When the (010) surface of YScO3 (P21/m) (7.5 Å film) is calculated with GGA-PBEsol, the conduction band minimum below the vacuum level is 1.50 eV.

We ran r2SCAN+D4 on an In3P2As(100) slab (#44) (8.4 Å thick film) and found that its conduction band minimum below the vacuum level is 3.89 eV.